monoclinic HfSn2GeO8 (Cm, no. 8), neutral Hf_{Sn} defect (site 1 of 2), 36-atom cell by PBEsol -> calculated largest gap near EF 2.625 eV, calculated E_LUMO − E_HOMO 2.625 eV
tetragonal RhPd4Ni4 (I4/mmm, no. 139), (100) surface plane, 7.9 Å film by PBEsol -> total magnetic moment per atom 0.62 μ_B/atom
cubic TaNbWMo (F-43m, no. 216), neutral W_{Mo} defect, 32-atom cell, from the pure elements by MACE-MPA-0 (machine-learned potential) -> defect formation enthalpy ΔHf 0.13 eV
monoclinic Ge2Sb2SeTe4 (Cm, no. 8), Sn_{Sb} defect (next to 2 Se and 4 Te), 1 in 8 by LDA -> calculated E_LUMO − E_HOMO 0.000 eV
trigonal Rb2YScS4 (P-3m1, no. 164), (11-20) surface plane, 9.8 Å film by HSE06 -> mean nearest-neighbour (NN) spacing 2.736 angstrom, film thickness measured between the outermost atomic centers 9.079 angstrom, shortest interatomic distance d_min 2.436 angstrom
cubic BeO2 (Pa-3, no. 205) by r²SCAN -> calculated band-gap energy 4.71 eV
tetragonal Fe3RhCo2 (P4/mmm, no. 123), (110) surface plane, 6.0 Å film by r²SCAN (remark: doubtful: it includes the strain energy of another functional's geometry) -> γ_surf 2.44 J/m2
Zn2In2S5, neutral v_{In} defect (4-fold site) in a sheet, 36-atom cell by PBEsol (remark: doubtful) -> work function φ 6.79 eV
tetragonal HfTi2NbN4 (P4mm, no. 99), Sn_{Ti} defect (site 1 of 2), 1 in 8 by r²SCAN (remark: doubtful: it includes the strain energy of another functional's geometry) -> substitutional energy 6.78 eV
tetragonal Au4In (I4/m, no. 87), (100) surface plane, 13.2 Å film by TM -> mean density of states in a window of roughly ±0.2 eV centred on EF 0.269 states/eV per atom
tetragonal ScRh2Si2 (I4/mmm, no. 139), (100) surface plane, 7.9 Å film by r²SCAN -> mean nearest-neighbour (NN) spacing 2.447 angstrom, film thickness measured between the outermost atomic centers 6.136 angstrom, shortest interatomic distance d_min 2.315 angstrom
chalcopyrite CuGaS2 (I-42d, no. 122), Fe_{Ga} defect, 1 in 8 by PET-OMat-S (machine-learned potential) -> substitutional energy 0.99 eV